Calculated properties

[DFT (r2SCAN)] interstitial H in a non-crystalline In-Ga-Zn mixed oxide (In:Ga:Zn = 5:1:6 by moles of metal), H in a hydroxyl, charge state q = -1, hydroxyl O attached to Zn at 1.94 Å and to In at 2.13 Å, next O 1.81 Å from this H (remark: a learned potential made the glass; this method's wavenumbers just missed their lab check): harmonic O-H stretch wavenumber = 3409 cm-1, O-H bond length = 0.979 Å, Bader charge of H = 0.61 e
[transition-state theory on r2SCAN+rVV10] H-terminated Si(100)-(2×1), one H per surface dimer atom, reaction Si-H* + SiHCl3 → Si-Cl* + SiH2Cl2, A = 1.18 nm², P = 10 Pa (remark: this method missed its lab check on sticking probabilities): log10 of the net rate per site in s⁻¹, ignoring competing reactions (150 °C) = -15.5, log10 of the net rate per site in s⁻¹, ignoring competing reactions (250 °C) = -12.5, log10 of the net rate per site in s⁻¹, ignoring competing reactions (350 °C) = -10.4, log10 of the net rate per site in s⁻¹, ignoring competing reactions (450 °C) = -8.8
[r2SCAN+rVV10] perovskite SrTiO3 with 2 Y for Ti and 1 O vacancy in 8 formula units, lowest arrangement found, stress-free, space group P1, pseudocubic axes a ≤ b ≤ c (remark: not checked against measurements): lattice constant a = 3.987 Å, lattice constant b = 3.987 Å, lattice constant c = 4.056 Å, volume per formula unit = 64.47 Å³, mean bond angle at the anions that join octahedra = 160.9 degrees, largest deviation of a cell angle from 90° = 0.2 degrees
[r2SCAN+rVV10] amorphous Si3N4 surface with 4.3 NH2 nm⁻² and 4.3 NH nm⁻², reaction [C5HF6O2]* + HfCp(NMe2)3 → NMe2* + [C5HF6O2]Hf(C5H5)(NMe2)2 (HfCp(NMe2)3 = (cyclopentadienyl)tris(dimethylamido)hafnium) at a full inhibitor layer of hexafluoroacetylacetone (enol) (bound by Hhfac + NH2* → C5HO2F6* + NH3; 1.7 per nm²), lateral cell area: 1.16 nm² (remark: not checked against measurements; a higher saddle may lie on the way; its edge-sharing tetrahedra may be unusually reactive; one patch of a glass that a learned potential made; the slab has a lower form): transition-state energy (relative to the separated reactants) = 2.32 eV, activation barrier (from the adsorbed state) = 3.04 eV